DFT results

Q: What does r2SCAN meta-GGA give for an O atom (bonded to 1 In, 1 Ga and 1 Zn; 3.47 Å from the defect) at an O vacancy (charge +2; the missing O was bonded to 2 In and 2 Zn; nearest metals In at 2.0 Å, Zn at 2.2 Å, Zn at 2.3 Å, Ga at 3.4 Å and Ga at 3.8 Å) in InGaZnO4 (amorphous, low density, 5.24 g/cm³) (remark: not checked against measurements; a learned potential made the glass; includes a lasting rearrangement of the glass; without the cell's charged background, about 0.2 eV higher per unit of positive charge; with the core hole its sign may differ)?
A: The ΔE_B(O 1s, initial state) with respect to the pristine-film O average is -0.13 eV and the initial-state chemical shift of the O 1s XPS binding energy from the same atom's defect-free value is -0.08 eV.

Task: estimate the r2SCAN meta-GGA result for an O atom (bonded to 3 In and 1 Ga; 3.23 Å from the defect) at an O vacancy holding one H (charge +1; as H on metal; the missing O was bonded to 3 In and 1 Zn; nearest metals In at 2.0 Å, In at 2.2 Å, Zn at 2.3 Å, In at 2.4 Å and Zn at 3.2 Å) in amorphous oxide with a metal composition of In:Ga:Zn = 4:1:1 (remark: not checked against measurements; a learned potential made the glass; without the cell's charged background, about 0.2 eV higher per unit of positive charge; with the core hole its sign may differ).
Answer: ΔE_B(O 1s, initial state) with respect to the pristine-film O average 0.24 eV and initial-state chemical shift of the O 1s XPS binding energy from the same atom's defect-free value 0.06 eV